Relaxed structures from a DFT study of the reaction O-H* + O-AlMe2* → (O)2AlMe* + CH4 (later ligand exchange; following O-H* + AlMe3 → O-AlMe2* + CH4; the grafted Al is bonded to one O and one OH of the surface) on α-cristobalite SiO2(101) with 4.9 single silanols per nm²

They can include metastable forms, forms that only their symmetry keeps from distorting, and reference structures, such as a clean host or a free molecule. Many lattices were held, and may come from another functional. Learned potentials proposed many of the starting structures, and made any amorphous part.

A slab (1 Al, 2 C, 21 H, 64 O and 32 Si atoms), relaxed in r2SCAN+rVV10 with the first 40 atoms held:
120
Lattice="12.8567 0 0 -2.0524 12.6918 0 0 0 25" pbc="T T F"
H 7.08 2.814 6
H 3.353 5.987 6
H -0.375 9.16 6
H 8.755 12.333 6
H 1.73 0.184 6.474
H 10.859 3.357 6.474
H 7.132 6.53 6.474
H 3.405 9.703 6.474
O 5.86 1.102 7.332
O 2.133 4.275 7.332
O 11.262 7.448 7.332
O 7.535 10.621 7.332
Si 6.589 2.542 7.355
Si 2.862 5.715 7.355
Si -0.866 8.888 7.355
Si 8.264 12.061 7.355
Si 2.254 0.295 7.843
O 9.267 0.518 7.774
Si 11.383 3.467 7.843
O 5.539 3.691 7.774
Si 7.656 6.64 7.843
O 1.812 6.864 7.774
Si 3.929 9.813 7.843
O 10.941 10.037 7.774
O 0 2.816 7.898
O 9.129 5.989 7.898
O 5.402 9.162 7.898
O 1.675 12.335 7.898
Si 5.232 0.017 8.345
O 2.383 1.84 8.29
Si 1.505 3.19 8.345
O 11.512 5.013 8.29
Si 10.634 6.363 8.345
O 7.785 8.186 8.29
Si 6.907 9.536 8.345
O 4.058 11.358 8.29
O 7.806 2.577 8.414
O 4.078 5.75 8.414
O 0.351 8.923 8.414
O 9.481 12.096 8.414
Si 9.102 1.72 8.844
Si 5.38 4.893 8.849
O 10.41 2.67 8.867
O 6.682 5.848 8.868
Si 1.649 8.068 8.864
O 2.959 9.014 8.865
Si 10.777 11.238 8.852
O -0.774 12.192 8.868
O 5.284 0.645 9.829
O 1.56 3.794 9.845
O 10.672 7.001 9.825
O 6.918 10.162 9.832
O 8.859 1.146 10.33
O 5.196 4.304 10.346
O 10.54 10.678 10.348
O 1.444 7.542 10.381
O 0.065 2.118 11.213
O 9.237 5.302 11.212
O 1.826 11.564 11.17
Si 4.63 0.297 11.257
Si 0.887 3.509 11.279
Si 10.013 6.725 11.266
O 5.515 8.477 11.283
Si 6.28 9.907 11.291
O 3.553 1.473 11.592
O -0.099 4.728 11.637
O 8.989 7.916 11.625
O 5.257 11.105 11.644
Si 9.388 1.327 11.845
Si 5.694 4.501 11.873
Si 1.921 7.712 11.927
Si 11.062 10.841 11.872
O 10.846 0.653 11.984
O -0.319 10.225 12.012
O 7.169 3.901 12.119
O 3.397 7.085 12.106
O 9.557 2.887 12.241
Si 12.362 1.076 12.324
O 5.754 6.051 12.294
O -1.689 12.401 12.311
O 5.762 0.358 12.408
O 2.042 3.433 12.428
Si 8.723 4.266 12.355
O 11.176 6.716 12.39
Si 4.939 7.447 12.402
O 2.01 9.249 12.415
O 7.464 9.928 12.391
Si 1.2 10.656 12.383
Si 3.414 2.634 12.685
O 8.356 0.581 12.83
O 4.656 3.65 12.802
Si -0.362 5.86 12.768
Si 8.767 9.051 12.765
O 10.046 10.039 12.844
Si 5.065 12.238 12.794
O 0.898 6.864 12.859
O 12.508 1.855 13.75
O 1.34 11.494 13.727
O 8.944 4.953 13.817
O 5.084 8.09 13.882
O 3.346 1.841 14.17
H 9.853 4.928 14.154
O -0.715 5.118 14.177
H 5.975 8.287 14.199
O 8.432 8.343 14.19
H -0.412 4.204 14.265
H 8.721 7.431 14.31
O 4.976 11.603 14.275
H -0.127 1.314 14.519
H 4.258 10.989 14.457
H 3.939 2.233 14.827
H -1.532 12.23 14.99
Al 1.049 12.665 14.977
C -0.782 12.624 15.685
H 5.52 0.485 15.816
H 0.936 0.9 16.083
C 4.556 0.215 16.262
H -0.805 11.944 16.546
H 2.684 11.985 16.828
H 4.319 0.976 17.018

A slab (1 Al, 2 C, 21 H, 64 O and 32 Si atoms), relaxed in r2SCAN+rVV10 with the first 40 atoms held:
120
Lattice="12.8567 0 0 -2.0524 12.6918 0 0 0 25" pbc="T T F"
H 7.08 2.814 6
H 3.353 5.987 6
H -0.375 9.16 6
H 8.755 12.333 6
H 1.73 0.184 6.474
H 10.859 3.357 6.474
H 7.132 6.53 6.474
H 3.405 9.703 6.474
O 5.86 1.102 7.332
O 2.133 4.275 7.332
O 11.262 7.448 7.332
O 7.535 10.621 7.332
Si 6.589 2.542 7.355
Si 2.862 5.715 7.355
Si -0.866 8.888 7.355
Si 8.264 12.061 7.355
Si 2.254 0.295 7.843
O 9.267 0.518 7.774
Si 11.383 3.467 7.843
O 5.539 3.691 7.774
Si 7.656 6.64 7.843
O 1.812 6.864 7.774
Si 3.929 9.813 7.843
O 10.941 10.037 7.774
O 0 2.816 7.898
O 9.129 5.989 7.898
O 5.402 9.162 7.898
O 1.675 12.335 7.898
Si 5.232 0.017 8.345
O 2.383 1.84 8.29
Si 1.505 3.19 8.345
O 11.512 5.013 8.29
Si 10.634 6.363 8.345
O 7.785 8.186 8.29
Si 6.907 9.536 8.345
O 4.058 11.358 8.29
O 7.806 2.577 8.414
O 4.078 5.75 8.414
O 0.351 8.923 8.414
O 9.481 12.096 8.414
Si 9.102 1.72 8.846
O 10.41 2.67 8.867
Si 5.379 4.891 8.859
O 6.682 5.846 8.865
Si 1.651 8.07 8.863
O 2.959 9.016 8.864
Si 10.774 11.24 8.85
O -0.773 12.188 8.869
O 5.312 0.636 9.827
O 1.535 3.786 9.846
O 10.67 6.999 9.825
O 6.934 10.171 9.825
O 8.868 1.142 10.333
O 5.192 4.327 10.364
O 1.452 7.559 10.386
O 10.505 10.702 10.35
O 9.242 5.283 11.211
O 5.519 8.455 11.227
O 1.773 11.636 11.179
Si 4.619 0.357 11.251
O 0.074 2.131 11.296
Si 0.903 3.53 11.305
Si 10.005 6.713 11.261
Si 6.272 9.89 11.264
O 3.599 1.578 11.529
O -0.096 4.755 11.639
O 8.968 7.901 11.607
O 5.234 11.075 11.612
Si 9.367 1.316 11.859
Si 5.659 4.498 11.909
Si 1.912 7.757 11.933
Si 11.028 10.835 11.872
O 10.832 0.653 12.023
O -0.35 10.217 11.969
O 7.152 3.922 12.135
O 3.39 7.15 12.149
O 9.521 2.873 12.271
O 5.728 6.058 12.334
O 5.744 0.341 12.417
Si 12.348 1.074 12.37
O 2.06 3.498 12.432
Si 8.706 4.266 12.364
O 11.16 6.726 12.393
Si 4.946 7.468 12.39
O 1.995 9.304 12.404
O 7.441 9.913 12.384
Si 1.153 10.689 12.352
O -1.71 12.384 12.369
Si 8.741 9.028 12.749
O 8.327 0.546 12.821
Si 3.393 2.623 12.759
O 4.643 3.656 12.843
Si -0.362 5.89 12.764
O 10.022 10.016 12.842
Si 5.036 12.196 12.77
O 0.88 6.918 12.858
O 1.191 11.512 13.725
O 12.497 1.817 13.818
O 8.949 4.972 13.817
O 5.163 8.207 13.832
O 3.201 1.772 14.102
H 9.863 4.946 14.138
O -0.71 5.169 14.185
H 6.072 8.207 14.167
O 8.39 8.305 14.166
H 4.805 10.524 14.217
O 4.901 11.485 14.219
H -0.31 4.303 14.333
H 8.698 7.397 14.282
Al 2.8 0.194 14.646
H 12.421 1.278 14.611
H -1.517 12.2 15.535
H 4.675 0.883 15.733
H 2.412 11.758 15.89
C -0.63 12.663 15.987
C 2.749 12.685 16.365
H 1.125 0.915 16.454
H 3.824 12.576 16.498
H -0.326 11.985 16.789
H 4.298 0.143 17.318

A slab (1 Al, 1 C, 17 H, 64 O and 32 Si atoms), relaxed in r2SCAN+rVV10 with the first 40 atoms held:
115
Lattice="12.8567 0 0 -2.0524 12.6918 0 0 0 25" pbc="T T F"
H 7.08 2.814 6
H 3.353 5.987 6
H -0.375 9.16 6
H 8.755 12.333 6
H 1.73 0.184 6.474
H 10.859 3.357 6.474
H 7.132 6.53 6.474
H 3.405 9.703 6.474
O 5.86 1.102 7.332
O 2.133 4.275 7.332
O 11.262 7.448 7.332
O 7.535 10.621 7.332
Si 6.589 2.542 7.355
Si 2.862 5.715 7.355
Si -0.866 8.888 7.355
Si 8.264 12.061 7.355
Si 2.254 0.295 7.843
O 9.267 0.518 7.774
Si 11.383 3.467 7.843
O 5.539 3.691 7.774
Si 7.656 6.64 7.843
O 1.812 6.864 7.774
Si 3.929 9.813 7.843
O 10.941 10.037 7.774
O 0 2.816 7.898
O 9.129 5.989 7.898
O 5.402 9.162 7.898
O 1.675 12.335 7.898
Si 5.232 0.017 8.345
O 2.383 1.84 8.29
Si 1.505 3.19 8.345
O 11.512 5.013 8.29
Si 10.634 6.363 8.345
O 7.785 8.186 8.29
Si 6.907 9.536 8.345
O 4.058 11.358 8.29
O 7.806 2.577 8.414
O 4.078 5.75 8.414
O 0.351 8.923 8.414
O 9.481 12.096 8.414
Si 9.106 1.721 8.847
O 10.407 2.676 8.864
Si 5.38 4.897 8.851
O 6.681 5.851 8.863
Si 1.649 8.068 8.859
O 2.955 9.019 8.864
Si 10.776 11.236 8.854
O -0.775 12.19 8.864
O 10.638 7.012 9.82
O 6.909 10.196 9.813
O 5.353 0.573 9.864
O 1.502 3.775 9.854
O 8.893 1.154 10.341
O 10.541 10.663 10.345
O 5.191 4.341 10.351
O 1.441 7.528 10.368
Si 4.506 0.389 11.214
O 9.116 5.383 11.216
Si 9.931 6.785 11.247
O 5.367 8.574 11.204
Si 6.181 9.974 11.227
O 1.588 11.722 11.169
O -0.098 2.192 11.259
Si 0.804 3.544 11.293
O 3.634 1.725 11.395
O 5.166 11.212 11.509
O -0.132 4.82 11.62
O 8.918 8.004 11.562
Si 9.283 1.408 11.889
Si 5.595 4.594 11.9
Si 1.858 7.785 11.917
Si 10.971 10.884 11.893
O -0.424 10.269 12.149
O 10.718 0.753 12.219
O 9.43 2.973 12.246
O 7.062 3.995 12.207
O 3.327 7.179 12.197
O 5.698 6.167 12.257
O 1.955 9.352 12.291
O -1.795 12.457 12.254
Si 12.276 1.136 12.401
Si 8.619 4.363 12.384
O 11.082 6.776 12.38
Si 4.878 7.552 12.376
O 7.322 9.977 12.372
Si 1.106 10.73 12.396
O 1.932 3.429 12.452
O 5.502 0.268 12.575
Si 3.353 2.68 12.697
Si -0.433 5.946 12.747
Si 8.644 9.107 12.722
Si 4.959 12.229 12.749
O 8.117 0.707 12.775
O 4.508 3.818 12.803
O 0.799 6.987 12.847
O 9.902 10.113 12.834
O 8.897 5.062 13.83
O 5.144 8.282 13.813
O 1.358 11.507 13.765
O 12.521 1.805 13.869
O 3.332 1.714 13.966
H 9.814 5.027 14.144
H 6.058 8.255 14.136
O 8.268 8.355 14.118
H 4.845 10.476 14.143
O 4.931 11.44 14.15
H 0.542 1.67 14.245
O -0.799 5.225 14.162
Al 4.215 0.247 14.324
H -0.402 4.365 14.343
H 8.631 7.472 14.266
H 6.103 0.889 15.906
C 5.174 0.316 15.992
H 3.39 12.021 16.372
H 4.561 0.823 16.745

A slab (1 Al, 1 C, 17 H, 64 O and 32 Si atoms), relaxed in r2SCAN+rVV10 with the first 40 atoms held:
115
Lattice="12.8567 0 0 -2.0524 12.6918 0 0 0 25" pbc="T T F"
H 7.08 2.814 6
H 3.353 5.987 6
H -0.375 9.16 6
H 8.755 12.333 6
H 1.73 0.184 6.474
H 10.859 3.357 6.474
H 7.132 6.53 6.474
H 3.405 9.703 6.474
O 5.86 1.102 7.332
O 2.133 4.275 7.332
O 11.262 7.448 7.332
O 7.535 10.621 7.332
Si 6.589 2.542 7.355
Si 2.862 5.715 7.355
Si -0.866 8.888 7.355
Si 8.264 12.061 7.355
Si 2.254 0.295 7.843
O 9.267 0.518 7.774
Si 11.383 3.467 7.843
O 5.539 3.691 7.774
Si 7.656 6.64 7.843
O 1.812 6.864 7.774
Si 3.929 9.813 7.843
O 10.941 10.037 7.774
O 0 2.816 7.898
O 9.129 5.989 7.898
O 5.402 9.162 7.898
O 1.675 12.335 7.898
Si 5.232 0.017 8.345
O 2.383 1.84 8.29
Si 1.505 3.19 8.345
O 11.512 5.013 8.29
Si 10.634 6.363 8.345
O 7.785 8.186 8.29
Si 6.907 9.536 8.345
O 4.058 11.358 8.29
O 7.806 2.577 8.414
O 4.078 5.75 8.414
O 0.351 8.923 8.414
O 9.481 12.096 8.414
Si 9.102 1.721 8.846
Si 5.38 4.896 8.849
O 10.408 2.672 8.865
O 6.682 5.85 8.863
Si 1.651 8.069 8.855
O 2.957 9.019 8.864
Si 10.775 11.237 8.859
O -0.775 12.189 8.863
O 10.654 6.994 9.83
O 6.923 10.196 9.812
O 5.359 0.576 9.861
O 1.503 3.761 9.861
O 8.851 1.162 10.335
O 5.18 4.342 10.346
O 1.452 7.525 10.364
O 10.542 10.678 10.357
Si 4.526 0.389 11.221
O 9.154 5.329 11.212
O 5.405 8.55 11.194
Si 6.21 9.955 11.229
O 1.596 11.729 11.161
O -0.074 2.18 11.313
Si 0.837 3.522 11.314
Si 9.958 6.737 11.257
O 3.659 1.725 11.412
O 5.185 11.18 11.521
O -0.109 4.8 11.64
O 8.938 7.945 11.587
Si 9.29 1.365 11.876
Si 5.611 4.58 11.888
Si 1.895 7.799 11.901
Si 10.98 10.876 11.909
O 10.722 0.676 12.109
O -0.406 10.262 12.131
O 7.077 3.954 12.154
O 3.357 7.176 12.179
O 9.455 2.926 12.277
O 5.736 6.151 12.254
O 1.987 9.363 12.272
O -1.805 12.435 12.321
Si 12.254 1.111 12.426
Si 8.629 4.311 12.367
O 11.104 6.705 12.401
Si 4.912 7.534 12.367
O 7.357 9.946 12.367
Si 1.119 10.734 12.384
O 1.97 3.427 12.464
O 5.528 0.247 12.568
Si 3.387 2.674 12.722
Si -0.368 5.941 12.749
Si 8.667 9.066 12.73
O 8.141 0.669 12.784
O 4.531 3.828 12.81
O 0.834 7.012 12.845
O 9.933 10.06 12.84
Si 4.971 12.203 12.756
O 8.857 5.028 13.819
O 5.164 8.265 13.806
O 1.366 11.496 13.76
O 12.411 1.714 13.918
O 3.424 1.725 13.994
H 12.424 2.666 14.057
H 6.079 8.253 14.13
O 8.282 8.318 14.127
H 9.731 4.915 14.212
O -0.582 5.167 14.177
H 8.585 7.407 14.234
H 4.839 10.455 14.153
O 4.938 11.418 14.16
Al 4.206 0.223 14.366
H -0.185 5.558 14.96
C 5.15 0.226 16.045
H 6.084 0.793 15.988
H 3.351 11.917 16.399
H 4.529 0.714 16.804

A slab (1 Al, 1 C, 17 H, 64 O and 32 Si atoms), relaxed in r2SCAN+rVV10 with the first 40 atoms held:
115
Lattice="12.8567 0 0 -2.0524 12.6918 0 0 0 25" pbc="T T F"
H 7.08 2.814 6
H 3.353 5.987 6
H -0.375 9.16 6
H 8.755 12.333 6
H 1.73 0.184 6.474
H 10.859 3.357 6.474
H 7.132 6.53 6.474
H 3.405 9.703 6.474
O 5.86 1.102 7.332
O 2.133 4.275 7.332
O 11.262 7.448 7.332
O 7.535 10.621 7.332
Si 6.589 2.542 7.355
Si 2.862 5.715 7.355
Si -0.866 8.888 7.355
Si 8.264 12.061 7.355
Si 2.254 0.294 7.843
O 9.266 0.518 7.774
Si 11.383 3.467 7.843
O 5.539 3.691 7.774
Si 7.656 6.64 7.843
O 1.812 6.864 7.774
Si 3.929 9.813 7.843
O 10.942 10.037 7.774
O 0 2.816 7.898
O 9.129 5.989 7.898
O 5.402 9.162 7.898
O 1.675 12.335 7.898
Si 5.232 0.017 8.345
O 2.383 1.84 8.29
Si 1.505 3.19 8.345
O 11.512 5.013 8.29
Si 10.634 6.363 8.345
O 7.785 8.186 8.29
Si 6.907 9.536 8.345
O 4.058 11.358 8.29
O 7.806 2.577 8.414
O 4.078 5.75 8.414
O 0.351 8.923 8.414
O 9.48 12.096 8.414
Si 9.106 1.721 8.848
O 10.407 2.676 8.864
Si 5.381 4.897 8.852
O 6.681 5.852 8.863
Si 1.65 8.068 8.859
O 2.956 9.019 8.864
Si 10.776 11.236 8.854
O -0.775 12.19 8.865
O 10.637 7.014 9.819
O 6.907 10.2 9.812
O 5.353 0.576 9.863
O 1.501 3.777 9.854
O 8.898 1.148 10.341
O 10.541 10.657 10.342
O 5.192 4.342 10.353
O 1.444 7.531 10.369
Si 4.505 0.397 11.212
O 9.111 5.393 11.221
Si 9.929 6.793 11.247
O 5.368 8.58 11.205
Si 6.181 9.98 11.227
O 1.585 11.732 11.168
O -0.102 2.204 11.267
Si 0.803 3.553 11.294
O 3.634 1.735 11.391
O 5.164 11.217 11.509
O -0.126 4.835 11.621
O 8.921 8.016 11.562
Si 9.285 1.409 11.889
Si 5.597 4.598 11.901
Si 1.861 7.793 11.917
Si 10.973 10.886 11.887
O -0.423 10.27 12.147
O 10.72 0.757 12.229
O 9.429 2.977 12.233
O 7.063 4 12.214
O 3.328 7.186 12.201
O -1.791 12.462 12.233
O 5.698 6.172 12.255
O 1.959 9.362 12.286
Si 12.279 1.137 12.403
Si 8.621 4.366 12.385
O 11.082 6.784 12.38
Si 4.88 7.557 12.378
O 7.324 9.989 12.37
Si 1.106 10.737 12.394
O 1.933 3.438 12.452
O 5.501 0.277 12.572
Si 3.353 2.686 12.695
Si -0.431 5.96 12.747
Si 8.644 9.118 12.722
Si 4.956 12.235 12.749
O 8.118 0.71 12.774
O 4.507 3.824 12.804
O 0.8 7.001 12.849
O 9.904 10.124 12.835
O 8.905 5.054 13.835
O 5.148 8.286 13.815
O 1.356 11.513 13.764
O 12.534 1.783 13.878
O 3.328 1.72 13.963
H 9.825 5.027 14.142
H 6.064 8.263 14.136
O 8.264 8.369 14.117
H 4.841 10.483 14.146
O 4.92 11.448 14.15
H 0.566 1.663 14.233
O -0.801 5.245 14.164
Al 4.209 0.254 14.325
H 8.641 7.495 14.281
H -0.364 4.414 14.381
H 6.077 0.918 15.922
C 5.158 0.328 15.998
H 3.387 12.035 16.375
H 4.529 0.82 16.749

A slab (1 Al, 1 C, 17 H, 64 O and 32 Si atoms), relaxed in r2SCAN+rVV10 with the first 40 atoms held:
115
Lattice="12.8567 0 0 -2.0524 12.6918 0 0 0 25" pbc="T T F"
H 7.08 2.814 6
H 3.353 5.987 6
H -0.375 9.16 6
H 8.755 12.333 6
H 1.73 0.184 6.474
H 10.859 3.357 6.474
H 7.132 6.53 6.474
H 3.405 9.703 6.474
O 5.86 1.102 7.332
O 2.133 4.275 7.332
O 11.262 7.448 7.332
O 7.535 10.621 7.332
Si 6.589 2.542 7.355
Si 2.862 5.715 7.355
Si -0.866 8.888 7.355
Si 8.264 12.061 7.355
Si 2.254 0.295 7.843
O 9.267 0.518 7.774
Si 11.383 3.467 7.843
O 5.539 3.691 7.774
Si 7.656 6.64 7.843
O 1.812 6.864 7.774
Si 3.929 9.813 7.843
O 10.941 10.037 7.774
O 0 2.816 7.898
O 9.129 5.989 7.898
O 5.402 9.162 7.898
O 1.675 12.335 7.898
Si 5.232 0.017 8.345
O 2.383 1.84 8.29
Si 1.505 3.19 8.345
O 11.512 5.013 8.29
Si 10.634 6.363 8.345
O 7.785 8.186 8.29
Si 6.907 9.536 8.345
O 4.058 11.358 8.29
O 7.806 2.577 8.414
O 4.078 5.75 8.414
O 0.351 8.923 8.414
O 9.481 12.096 8.414
Si 9.102 1.72 8.846
Si 10.774 11.24 8.848
O 10.41 2.67 8.868
Si 5.379 4.89 8.859
O 6.682 5.846 8.866
Si 1.652 8.07 8.862
O 2.96 9.017 8.865
O -0.773 12.188 8.87
O 5.313 0.642 9.823
O 1.528 3.783 9.847
O 10.674 7 9.825
O 6.93 10.17 9.827
O 8.877 1.138 10.333
O 10.496 10.699 10.345
O 5.193 4.322 10.362
O 1.455 7.562 10.387
Si 4.628 0.353 11.249
O 9.262 5.271 11.207
O 5.539 8.446 11.239
O 1.79 11.627 11.17
O 0.105 2.121 11.327
Si 0.916 3.531 11.316
Si 10.013 6.705 11.261
Si 6.282 9.887 11.273
O 3.598 1.565 11.534
O 8.968 7.884 11.613
O 5.241 11.064 11.637
O -0.088 4.748 11.66
Si 9.377 1.308 11.858
Si 5.671 4.487 11.905
Si 1.925 7.758 11.931
O -0.339 10.196 11.929
Si 11.038 10.816 11.86
O 10.846 0.643 12.026
O 7.167 3.914 12.117
O 3.401 7.147 12.14
O 9.537 2.863 12.273
O 5.735 6.044 12.334
Si 1.154 10.681 12.334
O 5.757 0.342 12.407
Si 12.362 1.054 12.377
O 2.085 3.51 12.43
Si 8.719 4.256 12.358
O 11.169 6.726 12.391
Si 4.957 7.457 12.394
O 2.006 9.304 12.408
O 7.461 9.913 12.383
O -1.689 12.365 12.365
O 8.341 0.541 12.823
Si 3.406 2.618 12.76
O 4.666 3.635 12.843
Si -0.353 5.897 12.77
Si 8.752 9.018 12.752
O 10.042 9.996 12.838
Si 5.042 12.197 12.785
O 0.894 6.918 12.858
O 1.142 11.521 13.701
O 12.526 1.754 13.846
O 8.953 4.963 13.811
O 5.162 8.181 13.842
O 3.184 1.767 14.102
H 9.864 4.936 14.141
O -0.711 5.202 14.202
H 6.069 8.203 14.18
O 8.405 8.304 14.174
O 4.906 11.52 14.246
H 8.704 7.394 14.291
H 4.727 10.573 14.275
H -0.226 4.4 14.426
Al 2.658 0.206 14.554
H 12.194 1.27 14.608
H -1.332 11.979 15.897
C -0.494 12.649 16.117
H 1.165 0.9 16.503
H 0.068 12.174 16.928
